Calculated properties

TiCo2Ag in P4/mmm
functional: MACE-MPA-0 (machine-learned potential)
volume: 13.3 Å³/atom

SnPtS4, isolated sheet, uniaxial strain of +1% parallel to the shortest primitive vector
functional: r²SCAN
transverse strain in the plane: -0.209 %

ZrTiC2 in P-6m2
functional: PET-OMAD-S (machine-learned potential)
volume: 11.3 Å³/atom

HfVO4 in Pc, under biaxial strain of +1.5% in the (010) plane
functional: GGA-PBE
density of states within about 0.4 eV of the Fermi level: 0.302 states/eV per atom
spin polarisation near the Fermi level: 99.36 %
largest spin moment on one atom: 1.153 μB